Simulation summary

Ca$_3$MgO$_4$ in P$\bar{4}$3m, at the lattice parameters of MgCd$_3$O$_4$ by MACE-MPA-0 (machine-learned potential) -> lowest zone-center optical phonon frequency (negative if imaginary) 154.4 cm-1
RuMo$_5$ in P4/mmm, at the lattice parameters of Ta$_5$Ru by LDA -> electronic density of states near the Fermi level (within about 0.2 eV) 1.130 states/eV per atom
AgCu2Al4 in Cmmm by PBEsol -> computed bandgap 0.0 eV
Zr$_2$ZnN in R$\bar{3}$m by PET-OMat-S (machine-learned potential) -> B$_0$ 117 GPa
BaNiO3 in P63mc by LDA (remark: doubtful) -> computed minimum direct energy gap 1.001 eV
AlScN$_2$ in P4/mmm by LDA -> mean atomic volume 10 Å3/atom
InCd$_2$KSe$_4$ in I$\bar{4}$2m by MACE-MPA-0 (machine-learned potential) (remark: without LO-TO splitting) -> top zone-centre optical mode 195 cm-1
ScTiN in P-6m2 by HISS+SOC -> electronic density of states near the Fermi level (within about 0.2 eV) 0.272 states/eV per atom
IrRbTe$_2$ in P6$_3$/mmc by HSE06 -> computed minimum direct energy gap 1.573 eV, directionally averaged hole effective mass (harmonic mean) 0.711 m_0
Pt$_4$Sc$_2$YLaMg$_2$ in C222 by PET-MAD-S 1.6 (machine-learned potential) -> E$_{form}$ -1.1 eV atom⁻¹
L12 Ni$_3$Ge, uniaxial [111] strain of +1.6% by r²SCAN -> electronic density of states near the Fermi level (within about 0.2 eV) 0.589 states/eV per atom, average Fermi velocity 1.512 10⁵ m/s, ΔE vs. the undeformed cell 2.608 meV/atom, uniaxial tensile stress (negative in compression) 4.642 GPa
Zn$_4$SeTe$_3$ in P3m1 by PET-OMat-S (machine-learned potential) -> E$_{form}$ -0.5 eV atom⁻¹